## H interstitial in amorphous In-Ga-Zn-O (In:Ga:Zn = 4:1:1), structure 5, 174 atoms per cell, EF = EC, μ = ½E(H2)
HISS results
remark: a learned potential made the glass; not checked against measurements; includes a lasting rearrangement of the glass
formation energy at the most stable site (charge -1, as a hydroxyl beside two trapped electrons): 0.36 eV

## a-InGaZnO (In:Ga:Zn = 1:2:1), Zn atom (neighbours O at 1.92, 1.96 and 1.99 Å; H at 1.69 Å; nearest metal Ga at 2.91 Å; 1.69 Å from the defect) at an O vacancy holding one H (charge -1; as H on metal; the missing O was bonded to 1 Ga and 3 Zn; nearest metals Zn at 1.7 Å, Zn at 1.8 Å, Zn at 2.3 Å, Ga at 2.8 Å and In at 3.5 Å)
HSE06 ΔSCF on r2SCAN geometries results
remark: not checked against measurements; a learned potential made the glass; metals trap two of the electrons, and in HSE06 such forms are almost never as stable as charge +1; without the cell's charged background, about 0.2 eV higher per unit of positive charge
core-level Zn 2p binding-energy shift (relative to its element's mean in the defect-free film): 0.27 eV

## the reaction CH3C(C)CH* + O* → CH2C(C)CH* + OH* on Ru(10-15)
harmonic transition-state theory on RPBE//rev-vdW-DF2 results
log10 of the forward rate constant in s⁻¹ (200 °C, per site at unit coverages): -3.4
log10 of the forward rate constant in s⁻¹ (300 °C, per site at unit coverages): -0.7
log10 of the forward rate constant in s⁻¹ (400 °C, per site at unit coverages): 1.2
log10 of the backward rate constant in s⁻¹ (300 °C, per site at unit coverages): 5.8

## reaction Al(Me-amd)(CH3)2* → Al(Me-amd)(CH3)* + CH3* on Co(0001), Me-amd: N,N'-dimethylacetamidinate
optB88-vdW//rev-vdW-DF2 results
remark: the same calculation in rev-vdW-DF2 missed its lab check; an earlier saddle may be higher; only an estimate, as no saddle converged
activation barrier from the adsorbed reactant: 0.56 eV
energy of the transition state relative to the gas-phase reactant: -1.18 eV

## reaction Sc(Me-amd)Cp2* + H* → Sc(Me-amd)(Cp)* + CpH* on Al/Sc-terminated Al3Sc(111), Me-amd: N,N'-dimethylacetamidinate
optB88-vdW//rev-vdW-DF2 results
remark: this method puts whole depositions too far uphill
reaction energy (each species adsorbed separately): -0.22 eV

## HBr-adsorbed α-quartz SiO2(0001) (3.5 molecules/nm², initially bare with Si–O–Si termination), lateral cell area of 1.44 nm²
r2SCAN+rVV10 results
remark: a rebuilt layer, which a real surface needn't reach
mean Bader charge (added H bonded to 1 O): 0.62 e
mean H-O bond length (added H bonded to 1 O): 0.965 Å

## gas-phase dissociation GaMe2(iBu)⁻ → GaMe2 + iBu⁻
ωB97M-V//ωB97X-D3(BJ) results
remark: not checked against measurements; the ion is at best metastable
dissociation energy at 0 K: 2.90 eV

## P42/nmc HfO2 containing 3.12 cation% La, 3.12 cation% Gd and compensating vacancies on 1.56% of O sites, cell and ions relaxed to zero stress, single Hf30LaGdO63 SQS cell
r2SCAN+rVV10 results
remark: the tetragonal cell is distorted, and is tetragonal only on average
mean Born effective charge of La: 4.20 e
mean Born effective charge of Hf: 5.22 e
mean Born effective charge of Gd: 4.06 e
mean Born effective charge of O: -2.61 e

## gas-phase reaction SiBr4 → SiBr3 + Br
CCSD(T)//PBE0-D3(BJ) results
reaction enthalpy at 298 K: 366.7 kJ/mol

## molecule of H2 occupying an interstice in an amorphous oxide of In and Zn in the atomic ratio 1:2, mean over sites next to voids
HSE06 (relaxed in HSE06) + transition-state theory with r2SCAN prefactors results
remark: a learned potential made the glass; not checked against measurements
log10 of the lowest-barrier hop's rate per second (charge 0, from H2 to one H on metal and a hydroxyl, at 100 °C): 7.2
log10 of the lowest-barrier hop's rate per second (charge 0, from H2 to one H on metal and a hydroxyl, at 250 °C): 8.5
log10 of the lowest-barrier hop's rate per second (charge 0, from H2 to one H on metal and a hydroxyl, at 400 °C): 9.3

## ligand dissociation Rh(C2H4)2(acac)* → acac* + Rh(C2H4)2* on the (211) facet of Rh, acac: acetylacetonate
harmonic transition-state theory on optB88-vdW//rev-vdW-DF2 results
remark: the same calculation in rev-vdW-DF2 missed its lab check on barriers
log10 of the forward rate constant in s⁻¹ (200 °C): 10.6
log10 of the forward rate constant in s⁻¹ (300 °C): 11.3
log10 of the forward rate constant in s⁻¹ (400 °C): 11.8
log10 of the reaction probability per collision from the gas (300 °C): 0.0

## bare (110)-oriented tantalum surface, ordered monolayer of the carboxylic acid C9H18O2 (R-COOH → RCOO* + ½ H2, R = octyl), molecular coverage 3.72 nm⁻², 2 per periodic cell
BEEF-vdW on rev-vdW-DF2 geometries results
remark: not checked against measurements; a carboxylate has bent over, and binds through its carbon too
reaction energy per molecule (from the uncoated surface and the gas, negative if favourable): -3.44 eV